Calculated properties

r2SCAN-D4//PBE0-D3(BJ) run on gas-phase reaction Se(hmds)2 → Se(hmds) + hmds, hmds: bis(trimethylsilyl)amido (remark: not checked against measurements) finished: bond dissociation enthalpy at 298 K = 209.1 kJ/mol
ωB97M-V//PBE0-D3(BJ) run on gas-phase reaction BF3(py) → BF3 + pyridine, py: pyridine (remark: this method missed its lab check) finished: bond dissociation enthalpy at 298 K = 100.4 kJ/mol, Gibbs energy of reaction at 298 K and 1 bar = 56 kJ/mol, Gibbs energy of reaction at 500 K and 1 bar = 25 kJ/mol, Gibbs energy of reaction at 700 K and 1 bar = -5 kJ/mol
CCSD(T)//PBE0-D3(BJ) run on gas-phase reaction SeCl(NEtMe) → SeCl + NEtMe (remark: not checked against measurements) finished: bond dissociation enthalpy at 298 K = 234.2 kJ/mol
CCSD(T)//PBE0-D3(BJ) run on gas-phase reaction WF5(OtBu) → WF5 + OtBu (remark: not checked against measurements) finished: bond dissociation enthalpy at 298 K = 412.2 kJ/mol
PBE0-D3(BJ) run on the gas-phase reaction LaCl2(NHtBu) → LaCl2 + NHtBu (remark: not checked against measurements) finished: bond dissociation enthalpy at 298 K = 384.1 kJ/mol, reaction entropy at 298 K and 1 bar = 171 J/(mol K)
r2SCAN-D4//PBE0-D3(BJ) run on gas-phase reaction Pb(NMe2)4 → Pb(NMe2)3 + NMe2 (remark: not checked against measurements) finished: bond dissociation enthalpy at 298 K = 40.2 kJ/mol
ωB97M(2)//PBE0-D3(BJ) run on gas-phase reaction GaCl2(OMe) → GaCl(OMe) + Cl (remark: not checked against measurements) finished: bond dissociation enthalpy at 298 K = 412.2 kJ/mol
PBE0-D3(BJ) run on gas-phase reaction WCl4(OiPr)2 → WCl4(OiPr) + OiPr (remark: not checked against measurements) finished: bond dissociation enthalpy at 298 K = 279.2 kJ/mol, reaction entropy at 298 K and 1 bar = 220 J/(mol K)
ωB97M(2)//PBE0-D3(BJ) run on gas-phase reaction Bi(nPr)3 → Bi(nPr)2 + nPr (remark: not checked against measurements) finished: bond dissociation enthalpy at 298 K = 210.1 kJ/mol
r2SCAN-D4//PBE0-D3(BJ) run on gas-phase reaction SnF4(SMe2) → SnF4 + Me2S (remark: not checked against measurements) finished: bond dissociation enthalpy at 298 K = 104.5 kJ/mol
PBE0-D3(BJ) run on gas-phase reaction NiCl2(NH2Me) → NiCl2 + MeNH2 (remark: this method missed its lab check) finished: bond dissociation enthalpy at 298 K = 131.5 kJ/mol, reaction entropy at 298 K and 1 bar = 132 J/(mol K)
CCSD(T)//PBE0-D3(BJ) run on gas-phase reaction Si(GeH3)F3 → SiF3 + GeH3 finished: bond dissociation enthalpy at 298 K = 333.1 kJ/mol
PBE0-D3(BJ) run on gas-phase reaction ZnH(OiPr) → ZnH + OiPr (remark: not checked against measurements) finished: bond dissociation enthalpy at 298 K = 352.1 kJ/mol, reaction entropy at 298 K and 1 bar = 155 J/(mol K)
ωB97M-V//PBE0-D3(BJ) in PySCF run on gas-phase reaction Ti(NEtMe)(OMe)3 → Ti(OMe)3 + NEtMe (remark: not checked against measurements; unsure, as CCSD(T) disagrees) finished: bond dissociation enthalpy at 298 K = 270.3 kJ/mol
ωB97M(2)//PBE0-D3(BJ) run on gas-phase reaction Se(iPr)Cl → SeCl + iPr finished: bond dissociation enthalpy at 298 K = 261.2 kJ/mol
PBE0-D3(BJ) run on gas-phase reaction SnCl3(OH) → SnCl3 + OH (remark: not checked against measurements) finished: bond dissociation enthalpy at 298 K = 338.8 kJ/mol, reaction entropy at 298 K and 1 bar = 138 J/(mol K)
ωB97M(2)//PBE0-D3(BJ) run on gas-phase reaction SiEtF3 → SiEtF2 + F finished: bond dissociation enthalpy at 298 K = 680.3 kJ/mol
ωB97M(2)//PBE0-D3(BJ) run on gas-phase reaction PMe2(OMe) → PMe2 + OMe (remark: not checked against measurements) finished: bond dissociation enthalpy at 298 K = 357.5 kJ/mol
ωB97M-V//PBE0-D3(BJ) run on gas-phase reaction Mo(NMe2)6 → Mo(NMe2)5 + NMe2 (remark: not checked against measurements) finished: bond dissociation enthalpy at 298 K = 141.8 kJ/mol, Gibbs energy of reaction at 298 K and 1 bar = 70 kJ/mol, Gibbs energy of reaction at 500 K and 1 bar = 22 kJ/mol, Gibbs energy of reaction at 700 K and 1 bar = -24 kJ/mol
CCSD(T)//PBE0-D3(BJ) run on gas-phase reaction Ir(thd)(CO)2 → Ir(CO)2 + thd, thd: 2,2,6,6-tetramethyl-3,5-heptanedionato (remark: not checked against measurements; spin-orbit coupling is treated only roughly) finished: bond dissociation enthalpy at 298 K = 454.6 kJ/mol
PBE0-D3(BJ) run on the gas-phase reaction Ir(CO)3 → Ir(CO)2 + CO (remark: not checked against measurements; spin-orbit coupling is treated only roughly) finished: bond dissociation enthalpy at 298 K = 156.9 kJ/mol, reaction entropy at 298 K and 1 bar = 131 J/(mol K)
PBE0-D3(BJ) run on gas-phase reaction AlMe3(NMe3) → AlMe3 + NMe3 (remark: this method missed its lab check) finished: bond dissociation enthalpy at 298 K = 112.6 kJ/mol, reaction entropy at 298 K and 1 bar = 179 J/(mol K)
CCSD(T)//PBE0-D3(BJ) run on gas-phase reaction Co(MeCp)(cod) → Co(MeCp) + cod, cod: 1,5-cyclooctadiene (remark: not checked against measurements; the program warned about an electronic state) finished: bond dissociation enthalpy at 298 K = 353.3 kJ/mol
ωB97M(2)//PBE0-D3(BJ) run on gas-phase reaction Sn(NMe2)2 → Sn(NMe2) + NMe2 (remark: not checked against measurements) finished: bond dissociation enthalpy at 298 K = 256.1 kJ/mol
CCSD(T)//PBE0-D3(BJ) run on the gas-phase reaction As(nPr)3 → As(nPr)2 + nPr finished: bond dissociation enthalpy at 298 K = 266.9 kJ/mol
ωB97M-V//PBE0-D3(BJ) run on gas-phase reaction SiCl3(dmp) → SiCl3 + dmp, dmp: 3-dimethylaminopropyl (remark: not checked against measurements) finished: bond dissociation enthalpy at 298 K = 394.8 kJ/mol, Gibbs energy of reaction at 298 K and 1 bar = 331 kJ/mol, Gibbs energy of reaction at 500 K and 1 bar = 286 kJ/mol, Gibbs energy of reaction at 700 K and 1 bar = 241 kJ/mol
ωB97M-V//PBE0-D3(BJ) run on gas-phase reaction PtCl2(PMe3)2 → PtCl2(PMe3) + PMe3 (remark: not checked against measurements) finished: bond dissociation enthalpy at 298 K = 209.7 kJ/mol, Gibbs energy of reaction at 298 K and 1 bar = 155 kJ/mol, Gibbs energy of reaction at 500 K and 1 bar = 117 kJ/mol, Gibbs energy of reaction at 700 K and 1 bar = 79 kJ/mol
r2SCAN-D4//PBE0-D3(BJ) run on the gas-phase reaction TaCl4(NEt2) → TaCl4 + NEt2 (remark: not checked against measurements) finished: bond dissociation enthalpy at 298 K = 295.4 kJ/mol
ωB97M-V//PBE0-D3(BJ) run on gas-phase reaction SiHF3 → SiHF2 + F finished: bond dissociation enthalpy at 298 K = 679.7 kJ/mol, Gibbs energy of reaction at 298 K and 1 bar = 634 kJ/mol, Gibbs energy of reaction at 500 K and 1 bar = 603 kJ/mol, Gibbs energy of reaction at 700 K and 1 bar = 572 kJ/mol
ωB97M(2)//PBE0-D3(BJ) run on gas-phase reaction Cr(Me-amd)3 → Cr(Me-amd)2 + Me-amd, Me-amd: N,N'-dimethylacetamidinato (remark: not checked against measurements) finished: bond dissociation enthalpy at 298 K = 292.8 kJ/mol
r2SCAN-D4//PBE0-D3(BJ) run on the gas-phase reaction GeCl2(NH2Me) → GeCl2 + MeNH2 (remark: not checked against measurements) finished: bond dissociation enthalpy at 298 K = 107.7 kJ/mol
ωB97M(2)//PBE0-D3(BJ) run on gas-phase reaction Ti(NMe2)(OiPr)3 → Ti(NMe2)(OiPr)2 + OiPr (remark: not checked against measurements) finished: bond dissociation enthalpy at 298 K = 419.2 kJ/mol